- InAl₃P₄ [P-43m, cubic]: PET-OMat-S (machine-learned potential) bulk modulus 75 GPa
- BiCa₁₂P₂Sb₃O₃ [Fmm2, orthorhombic]: revPBE+D3(BJ) electron effective mass 0.22 m_e